Computed values

Calculations on Ta on Al's site near the interface of amorphous Al2O3 on amorphous InGa3Zn2O8 (0.1 Å into the amorphous InGa3Zn2O8 from interface 1, at a site bonded to 5 O) with HSE (remark: one site in one model; shallow levels aren't counted) yield a lowest-formation-energy charge state across the whole amorphous InGa$_{3}$Zn$_{2}$O$_{8}$ band gap of 2 e.